An O atom (bonded to 2 Ga and 1 Zn; 3.05 Å from the defect) at an O vacancy holding one H (charge +1; as H on metal; the missing O was bonded to 2 In and 2 Zn; nearest metals Zn at 1.7 Å, In at 2.3 Å, Zn at 2.4 Å, In at 2.8 Å and Zn at 4.3 Å) in low-density non-crystalline InGaZnO4 (mass density 5.24 g/cm³) was studied in DFT (r2SCAN) (remark: not checked against measurements; a learned potential made the glass; includes a lasting rearrangement of the glass; without the cell's charged background, about 0.2 eV higher per unit of positive charge; with the core hole its sign may differ), where its initial-state O 1s core-level binding energy shift relative to the O average in the defect-free film equals 0.12 eV and its defect-induced initial-state shift in the O 1s binding energy of the same atom equals -0.10 eV.